First-principles data

| Formula | Symmetry | Method | N(E) within ~0.2 eV of EF [states/eV per atom] |
|---|---|---|---|
| trigonal AuPd3In4 | No. 156 | LDA | 0.420 |